Calculated properties

a 4-atom Mo cluster on a free monolayer of MoS2, with one top S in 16 missing, lowest form found, unreacted with the surface
functional: r2SCAN+rVV10
remark: this method missed its lab check; rests on an intact structure that is metastable against reacting with the surface
formation energy per atom relative to the bulk metal: 2.37 eV
mean adsorption energy per atom relative to free atoms (positive = exothermic): 3.61 eV

Cu_6 cluster on OH/H-terminated Si(100)-(2×1) (one OH and one H per dimer, all OH on the same side of the dimer row), lowest-energy isomer identified, without surface reaction
functional: DFT (PBEsol)
remark: the same calculation in r2SCAN+rVV10 missed its lab check; an atom lies within the surface; rests on an intact structure that is metastable against reacting with the surface; the flat form isn't level
formation energy per atom relative to the bulk metal: 1.02 eV
mean adsorption energy per atom relative to free atoms (positive = exothermic): 3.05 eV
E_4 + E_2 − EN (adsorbed clusters, N the total number of atoms): 1.03 eV
E_3 + E_3 − EN (adsorbed clusters, N the total number of atoms): 1.21 eV

Pt 4-atom cluster supported on TiN(111) with a complete O layer occupying the next layer of N sites, lowest-energy isomer identified, without surface reaction
functional: RPBE
remark: the same calculation in r2SCAN+rVV10 missed its lab check; a larger cell may hold a lower, longer shape; rests on an intact structure that is metastable against reacting with the surface; an idealized termination
formation energy per atom relative to the bulk metal: 2.01 eV
mean adsorption energy per atom relative to free atoms (positive = exothermic): 2.82 eV
E_2 + E_2 − EN (adsorbed clusters, N the total number of atoms): 3.81 eV

rhodium cluster (2 atoms) on SiO2 (α-cristobalite, (101) surface, 4.9 Si-CH3 per nm²), lowest-energy isomer identified, without surface reaction
functional: rev-vdW-DF2
remark: the same calculation in r2SCAN+rVV10 missed its lab check; rests on an intact structure that is metastable against reacting with the surface
formation energy per atom relative to the bulk metal: 3.96 eV
mean adsorption energy per atom relative to free atoms (positive = exothermic): 2.15 eV